Al4La2Sr6O15 [Cc], species: O2
functional: HSE06 hybrid DFT
reaction energy for O2 evolution: 10.58 eV per molecule
first-stage gravimetric O2 release capacity: 1.9 %